First-principles data

Formula, System, Method, Remark, Result
SiO2(101) (α-cristobalite) with 4.9 F nm⁻², "ligand transfer F* + SiCl2(CH3)2 → Cl* + SiFCl(CH3)2, which hands Cl to a top Si atom (originally bonded to 3 O and 1 F), 1.63 nm² cell", transition-state theory on RPBE//r²SCAN+rVV10, r2SCAN+rVV10 missed its lab check on barriers, log10 of the rate per empty site in s⁻¹ for gas-phase reactant at 1 Torr crossing the barrier at 150 °C -27.9; log10 of the rate per empty site in s⁻¹ for gas-phase reactant at 1 Torr crossing the barrier at 250 °C -22.4; log10 of the rate per empty site in s⁻¹ for gas-phase reactant at 1 Torr crossing the barrier at 350 °C -18.7
"unpassivated, adsorbate-free Si(001) surface, 2×1", "reaction SiH4(g) → SiH3* + H* (dissociative adsorption) at the two atoms of one dimer (bare Si and bare Si), 2.36 nm² cell", transition-state theory on r²SCAN+rVV10, this method missed its lab check on barriers, "base-10 logarithm of the per-site rate (s⁻¹, per free site) of barrier crossing from the gas at 1 Torr and 400 °C 3.7; base-10 logarithm of the per-site rate (s⁻¹, per free site) of barrier crossing from the gas at 1 Torr and 600 °C 3.6; base-10 logarithm of the per-site rate (s⁻¹, per free site) of barrier crossing from the gas at 1 Torr and 800 °C 3.5; base-10 logarithm of the per-site rate (s⁻¹, per free site) of barrier crossing from the gas at 1 Torr and 1000 °C 3.5; common logarithm of the rate constant in s⁻¹ for the adsorbed reactant to cross the barrier at 400 °C 10.4; common logarithm of the rate constant in s⁻¹ for the adsorbed reactant to cross the barrier at 600 °C 10.7"
"slab of Si0.5Ge0.5(100) with OH and H bonded to the Si and Ge atoms of each dimer, respectively, on alternating sides of the row", "etch step (*Ge)(*GeH)(*Si)Si(OH) + HF(g) → (*Ge)(*GeH)(*Si)SiF + H2O(g) (HF replacing OH), at the Si that starts bonded to O at 1.66, Si at 2.36, Ge at 2.40 and Ge at 2.47 Å, whose 1.66 Å bond breaks, 1.22 nm² cell", transition-state theory on RPBE//r²SCAN+rVV10, r2SCAN+rVV10 missed its lab check on barriers; one random arrangement of the alloy, "log10 reaction rate (s⁻¹ per free site, from gas, 1 Torr, 25 °C) -12.1; log10 reaction rate (s⁻¹ per free site, from gas, 1 Torr, 250 °C) -5.9; log10 reaction rate (s⁻¹ per free site, from gas, 1 Torr, 600 °C) -2.6; log10 of the rate constant in s⁻¹ for passage from the adsorbed state through the TS at 25 °C -7.2; log10 of the rate constant in s⁻¹ for passage from the adsorbed state through the TS at 250 °C 1.2; log10 of the rate constant in s⁻¹ for passage from the adsorbed state through the TS at 600 °C 5.6"